Simulation summary

Q: What does DFT (r2SCAN) give for Sc3CrC2N2 (P63/mmc)?
A: The magnetic moment is 0.00 μ_B/atom.